Calculated properties

According to DFT-r2SCAN, an additional F atom in a-Ir$_{45}$Ta$_{55}$ (averaged over supercells, rate-determining saddle of the easiest path percolating through the periodic cell) (remark: a learned potential made the glass) has a distance from F to the nearest host atom of 2.04 Å and a number of host atoms coordinating F of 3.7.